formula	symmetry	case	functional	γ<sub>surf</sub> [J m⁻²]
rhombohedral C3 Ta2 W1	R-3m, No. 166	(10-11) face	DFT-r2SCAN	2.79